Compound  Symmetry  Case  Method  Remark  Result
Cu₄Rh₂TiAl₅  I4/mmm  -  MACE-MPA-0 (machine-learned potential)  doubtful: the cell and its end members may not have kept one structure  mixing energy relative to Cu₂RhAl₃ and Cu₂RhTi₃ in the P4/mmm structure -54.40 meV per atom
Sc₆ZnAl₅  Cmmm  (010) facet, 14.2 Å slab  DFT (LDA)  -  theoretical energy band gap 0.00 eV
HfTiGe  I4/mmm  (001) facet, 7.4 Å slab  optPBE-vdW  doubtful: it includes the strain energy of another functional's geometry  specific surface energy 1.88 J/m²
Mg₁₂In₃Bi  P4/mmm  Mg-site Cu (CuMg) (site 1 of 5), site fraction 1/24  DFT (LDA)  doubtful  electronic DOS in a window of about ±0.4 eV centered on the Fermi energy 0.360 states/eV per atom
Ge₄SSeTe₂  R3m  Te-site Bi (BiTe) (site 1 of 2), site fraction 1/8  r²SCAN+rVV10  -  theoretical max. energy gap near E_F 0.214 eV; theoretical energy of the lowest unoccupied state relative to the highest occupied state 0.000 eV
MnFe₃PtNi₃  Imm2  (010) facet, 9.0 Å slab  DFT (r2SCAN)  -  mean NN distance 2.469 Å; film thickness measured between the outermost atomic centers 7.994 Å; minimum interatomic distance 2.371 Å
YAu3Ga2  C2/m  (100) surface, 15.2 Å film  hybrid DFT (HSE06)  doubtful: it includes the strain energy of another functional's geometry  specific surface energy 1.07 J/m²
Mn2CrCGe  I4/mcm  (100) surface, 5.2 Å film  HSE03  -  electronic DOS in a window of about ±0.2 eV centered on the Fermi energy 0.282 states/eV per atom; spin polarization ratio near the Fermi energy -34.02 %; maximum local spin moment 3.152 Bohr magnetons